Compound	Symmetry	System	Theory	Chemical isomer shift of Ir relative to iridium metal [mm/s]
Pd2IrS2	Ibam	193Ir Mössbauer spectrum	r²SCAN	-0.98
Hf-Ir-Al compound HfIrAl2	#63	193Ir Mössbauer spectrum	r²SCAN	1.16
Zr-Ir-Zn compound Zr2IrZn	#11	193Ir Mössbauer spectrum	r²SCAN	2.14
Ca-Ir compound Ca5Ir	#62	193Ir Mössbauer spectrum	r²SCAN	2.24